First-principles data

Formula; Space group; System; Functional; Remark; Highest spin moment of any atom [μ_B]
ScCu2O4; C2/c; -; DFT-HSE06; -; 0.680
Mn3RhN; P-4m2, No. 115; -; DFT-HSE06; -; 3.671
CuBiO3; -; (100) slab, about 10 Å thick, orientation given in the ordered crystal's axes, with phosphorus in place of the outermost bismuth; HSE12; -; 0.742
Y2RuCo; P4/mmm, No. 123; rhodium replacing cobalt, on 1 of 8 sublattice sites; DFT-PBEsol; doubtful: two programs disagree under PBEsol; 0.347